rhombohedral NPdV$_{2}$ (R3m)
functional: DFT-r2SCAN
interband part of Im ε(ω) at a photon energy of 0.5 eV: 101
interband part of Im ε(ω) at a photon energy of 0.75 eV: 62
interband part of Im ε(ω) at a photon energy of 1 eV: 44
interband part of Im ε(ω) at a photon energy of 1.25 eV: 50
interband part of Im ε(ω) at a photon energy of 1.5 eV: 40
interband part of Im ε(ω) at a photon energy of 2 eV: 30

cubic IrMn$_{2}$V (Fm$\bar{3}$m)
functional: DFT-r2SCAN
bare intraband plasma frequency ħω_p: 3.03 eV
energy of the lowest-lying plasmon: 15.47 eV
solar-weighted absorptance of an optically thick sample: 47 %
visible light transmittance of a 10 nm film: 14 %
⟨ε$_{2}$^inter⟩ (800–2500 nm): 22

orthorhombic GeRuTb (Pnma)
functional: DFT-r2SCAN
DOS at the Fermi level: 0.73 per eV per atom

tetragonal Pd$_{4}$Si$_{2}$Y (P4$_{2}$/mnm)
functional: DFT-r2SCAN
bare intraband plasma frequency ħω_p: 4.16 eV
lowest principal unscreened plasma frequency: 3.86 eV
energy of the lowest-lying plasmon: 15.72 eV
Q$_{LSP}$ (−ε′/ε″) at 633 nm: 0.56
solar-weighted absorptance of an optically thick sample: 38 %
visible light transmittance of a 10 nm film: 34 %

orthorhombic As$_{2}$Cs$_{2}$InK (Ibam)
functional: r2SCAN+rVV10
effective mass of holes in the a direction: 0.80 m_0
hole mass parallel to the c-axis: 2.1 m_0
b-axis hole effective mass: 3.2 m_0

orthorhombic Al$_{6}$PtRu$_{5}$ (Immm)
functional: DFT-r2SCAN
reflectance at 450 nm: 39 %
reflectance at 550 nm: 33 %
reflectance at 633 nm: 31 %
reflectance at 650 nm: 33 %

orthorhombic B$_{6}$Mg$_{2}$Mn (Pbam)
functional: DFT-r2SCAN
mean atomic volume: 9.0 Å³ per atom

Rb4Na2BiP (P-6m2)
functional: r2SCAN+rVV10
hull distance: 30 meV atom⁻¹
cohesive energy: 1.88 eV per atom
theoretical density: 3.46 g/cc
E$_{form}$ (SOC): -0.416 eV per atom

cubic Fe$_{17}$Ni$_{12}$ (I$\bar{4}$3m)
functional: DFT-r2SCAN
mean Fe Bader volume: 11.3 Å³
mean Ni Bader volume: 11.8 Å³

Cd2GeBr6 (P-31m)
functional: r2SCAN+rVV10 shifted to the HSE06 gap
n(E ⊥ c) at 589 nm: 2.27
n$_{c}$(589 nm): 2.20

rhombohedral C$_{2}$MnO$_{6}$Zn (R$\bar{3}$)
functional: r2SCAN+U
∂E$_{g}$/∂p: -14.0 meV/GPa
computed ∂E$_{g}$/∂(ln V): 1.65 eV
computed logarithmic volume derivative of the minimum direct bandgap: 1.64 eV
volume scaling exponent of the magnetic moment: 0.04
modulus of hydrostatic compression: 118 GPa

Y2NiIn8 (P4/mmm)
functional: DFT-r2SCAN
ε′(633 nm): -7.7
Im(ε) at 633 nm: 32

Rb2NpZrO6 (Fm-3m)
functional: r2SCAN+U
4d orbital population per Zr atom (occupied states): 1.7
occupied Zr 4d band centre relative to the VBM: -2.63 eV
2p orbital population per O atom (occupied states): 4.8
occupied O 2p band centre relative to the VBM: -1.68 eV

monoclinic Cu$_{2}$F$_{6}$Fe (P2$_{1}$/c)
functional: r2SCAN+U
3d orbital population per Cu atom (occupied states): 9.1
occupied Cu 3d band centre relative to the VBM: -4.76 eV
3d orbital population per Fe atom (occupied states): 6.1
occupied Fe 3d band centre relative to the VBM: -3.52 eV
2p orbital population per F atom (occupied states): 5.7
occupied F 2p band centre relative to the VBM: -5.29 eV

tetragonal B$_{7}$Mg$_{3}$O$_{13}$S (I$\bar{4}$c2)
functional: DFT-r2SCAN
opposite-spin valence band edge below the VBM: 0.24 eV
spin splitting between the conduction band edges: 5.61 eV

orthorhombic C$_{5}$H$_{5}$AgClN$_{3}$O$_{3}$ (P2$_{1}$2$_{1}$2)
functional: r2SCAN+SOC
energy separation of the spin-split valence bands: 11 meV
coefficient α of the SOC-induced valence-band spin splitting: 0.06 eV Å
conduction-band spin splitting: 2 meV